Computed values

At the r²SCAN with HSE06 band edges + a polaron self-interaction correction level, potassium incorporated on the hafnium sublattice (K_Hf) in ferroelectric orthorhombic hafnium dioxide (remark: a charge may not be stable; such peaks were too low in GaN) shows a free-to-bound emission peak (radiative electron capture, initial q = -2) of 2.85 eV. At the r²SCAN with HSE06 band edges level, N on C's site in B4C (Cm) (on the 2a site with 4 B neighbours at a mean 1.56 Å) (remark: such peaks were too low in GaN; this method missed its lab check on levels) shows a luminescence peak if a centre of charge -1 captures a hole radiatively of 1.79 eV. According to r²SCAN+rVV10 with HSE06 band edges, As on B's site in h-BN (P63/mmc) (remark: such peaks were too low in GaN) has a free-to-bound emission peak (radiative electron capture, initial q = +1) of 3.93 eV. According to r²SCAN with HSE06 band edges, tungsten incorporated on the scandium sublattice (W_Sc) in ordered Sc0.125Al0.875N (Cm) (ordered alloy) (remark: such peaks were too low in GaN) has a free-to-bound emission peak (radiative electron capture, initial q = +2) of 2.06 eV. According to r²SCAN with HSE06 band edges, Ir on In's site in bixbyite In2O3 (Ia-3) (on the 8a site with 6 O neighbours at a mean 2.18 Å) (remark: a lower state may be missing; such peaks were too low in GaN) has a luminescence peak if a centre of charge +1 captures a hole radiatively of 0.79 eV. According to r²SCAN with HSE06 band edges, zirconium incorporated on the beryllium sublattice (Zr_Be) in wurtzite beryllia (P6_3mc) (remark: an unsure finite-size correction; such peaks were too low in GaN) has a luminescence peak if a centre of charge +1 captures a hole radiatively of 4.06 eV. At the r²SCAN+rVV10 with HSE06 band edges level, boron incorporated on the selenium sublattice (B_Se) in 2H-molybdenum diselenide (P6_3/mmc) (remark: such peaks were too low in GaN) shows a free-to-bound emission peak (radiative electron capture, initial q = 0) of 1.00 eV. At the r²SCAN with HSE06 band edges level, the phosphorus interstitial (P_i) in B-niobia (remark: a lower state may be missing; an unsure finite-size correction; such peaks were too low in GaN) shows a luminescence peak if a centre of charge +4 captures a hole radiatively of 2.16 eV.